Computed values

Q: What does PBE+D3(BJ) give for a 2D form of Hf3ZrSe8 (P-3m1) (layer count 1)?
A: The directionally averaged hole effective mass (harmonic mean) is 0.173 mₑ.

Task: estimate the DFT (PBE) result for neutral interstitial Hf in HfZrCN (R3m) (28 atoms per supercell).
Answer: maximum host-atom displacement Δr_max 0.513 Å

Q: What does DFT-LDA give for ZrMoS4 (P-6m2)?
A: The electronic density of states near the Fermi level (within about 0.4 eV) is 0.200 states/eV per atom.

Q: What does HSE06 hybrid DFT give for a (001)-oriented surface of beta-BiAsO4 (film thickness 11.6 Å)?
A: The EA is 4.26 eV.

Task: estimate the DFT (PBEsol) result for neutral interstitial O in tausonite (SrTiO3) (40 atoms per supercell).
Answer: total spin magnetic moment of the cell 2 Bohr magnetons and maximum local spin moment 0.705 Bohr magnetons

Task: estimate the DFT (PBEsol) result for In2AlAsSb2 (P3m1).
Answer: electronic density of states near the Fermi level (within about 0.4 eV) 0.064 states/eV per atom

Task: estimate the rSCAN result for a 2D form of AlCl3 (C2/m) (layer count 1) (remark: doubtful).
Answer: directionally averaged hole effective mass (harmonic mean) 1.910 mₑ

Q: What does DFT (PBE) give for a (11-20)-oriented surface of BaCaF4 (R-3m) (film thickness 4.2 Å)?
A: The surface energy per unit area is 0.30 J/m².